With r2SCAN+rVV10 with independent particles and HSE06's gap, at long wavelengths, we obtain for Ruddlesden-Popper barium orthostannate a long-wavelength birefringence in the independent-particle approximation of 0.040 and a static refractive index in the independent-particle approximation of 1.95.
With r2SCAN+rVV10 with independent particles and HSE06's gap, at long wavelengths, we obtain for YSr3SbTe3 (No. 123) a long-wavelength birefringence in the independent-particle approximation of 0.315 and a static refractive index in the independent-particle approximation of 2.87.
With r2SCAN+rVV10 with independent particles and HSE06's gap, at long wavelengths, we obtain for GaCuNa2P2 (No. 59) a long-wavelength birefringence in the independent-particle approximation of 0.965 and a static refractive index in the independent-particle approximation of 3.14.
Calculations on γ-SnF2 (P41212) with r2SCAN with independent particles and HSE06's gap, at long wavelengths yield a long-wavelength birefringence in the independent-particle approximation of 0.028 and a static refractive index in the independent-particle approximation of 1.80.
With r2SCAN+rVV10 with independent particles and HSE06's gap, at long wavelengths, we obtain for alpha-lanthanum disulfide (No. 14) a long-wavelength birefringence in the independent-particle approximation of 0.295 and a static refractive index in the independent-particle approximation of 2.74.
With r2SCAN with independent particles and r2SCAN's gap, at long wavelengths, we obtain for SrAsH (No. 160) a long-wavelength birefringence in the independent-particle approximation of 0.074 and a static refractive index in the independent-particle approximation of 2.57.
Calculations on CaMgSi (P4/nmm) with r2SCAN with independent particles and G0W0's gap, at long wavelengths yield a long-wavelength birefringence in the independent-particle approximation of 0.147 and a static refractive index in the independent-particle approximation of 3.79.
With r2SCAN+rVV10 with independent particles and HSE06's gap, at long wavelengths, we obtain for Ga2ScCl4F (No. 123) a long-wavelength birefringence in the independent-particle approximation of 0.035 and a static refractive index in the independent-particle approximation of 2.01.
Calculations on SnHg3F6 (No. 2) with r2SCAN+rVV10 with independent particles and HSE06's gap, at long wavelengths yield a long-wavelength birefringence in the independent-particle approximation of 0.758 and a static refractive index in the independent-particle approximation of 2.13.
With r2SCAN with independent particles and HSE06's gap, at long wavelengths, we obtain for CaSrBaSeO6 (No. 216) a long-wavelength birefringence in the independent-particle approximation of 0.000 and a static refractive index in the independent-particle approximation of 1.89.
Calculations on Sn2BaS5 (No. 56) with r2SCAN+rVV10 with independent particles and HSE06's gap, at long wavelengths yield a long-wavelength birefringence in the independent-particle approximation of 0.080 and a static refractive index in the independent-particle approximation of 2.51.
Calculations on orthorhombic zinc germanium nitride with r2SCAN with independent particles and HSE06's gap, at long wavelengths yield a long-wavelength birefringence in the independent-particle approximation of 0.020 and a static refractive index in the independent-particle approximation of 2.24. In experiments on ZnGeN2 (Pna21), the refractive index is 2.34 (film, at 632.8 nm, in the basal plane, TM guided mode, assumed to be n_y).
With r2SCAN+rVV10 with independent particles and HSE06's gap, at long wavelengths, we obtain for LiSbO2 (No. 15) a long-wavelength birefringence in the independent-particle approximation of 0.143 and a static refractive index in the independent-particle approximation of 2.02.
With r2SCAN with independent particles and HSE06's gap, at long wavelengths, we obtain for Rb2OTe (No. 36) a long-wavelength birefringence in the independent-particle approximation of 0.048 and a static refractive index in the independent-particle approximation of 1.94.
Calculations on rhombohedral graphitic carbon nitride with r2SCAN+rVV10 with independent particles and HSE06's gap, at long wavelengths yield a long-wavelength birefringence in the independent-particle approximation of 0.705 and a static refractive index in the independent-particle approximation of 2.12.
Calculations on Zn2MgBN3 (No. 186) with r2SCAN+rVV10 with independent particles and HSE06's gap, at long wavelengths yield a long-wavelength birefringence in the independent-particle approximation of 0.101 and a static refractive index in the independent-particle approximation of 2.11.